DFT results

Calculations on w-Al₀.₇₅Sc₀.₂₅N with 6.25% Hf and 2.08% compensating vacancies on the cation sublattice ((0001) film at -1% biaxial strain, one quasi-random Al32Sc12Hf3N48 cell) with r2SCAN+rVV10 (remark: this method missed its lab check) yield a kt2 (electromechanical coupling) of 17.7 %.

With r2SCAN ΔSCF on r2SCAN+rVV10 geometries, we obtain for a Cl atom (in ClW; bonded to W) of reacted WCl5 (split into ClW (on Mo) and 4 × Cl (on Mo)) on bare (110)-oriented molybdenum surface (coverage 0.89 per nm²) (remark: not checked against measurements; other products may be lower) a Cl 2p3/2 BE shift, initial-state part (adsorbate-free surface WF added, reference: Cl bonded to H in gas-phase HCl) of -0.71 eV.

Calculations on Al/Co-terminated CoAl(110) with adsorbed CH₃CH₂CH₃ with rev-vdW-DF2 yield a vibrational zero-point energy change accompanying adsorption of -0.02 eV, a total net Bader charge summed over the adsorbate atoms of -0.03 e, a work function shift on adsorption at 1 adsorbate per 0.91 nm² of -0.42 eV and a highest harmonic vibrational frequency of the adsorbate of 2994 cm⁻¹.

With hybrid DFT (HSE06), we obtain for a pair made of boron on the carbon site and a vacancy on the carbon sublattice in 4H-SiC (in its lowest form at each charge) (remark: not checked against measurements) a transition level ε(+/0) measured from the VBM of 1.98 eV, a ∂(ε(+1/0) − E_VBM)/∂P of -6 meV/GPa and a pressure coefficient of E_C − ε(+1/0) of 8 meV/GPa.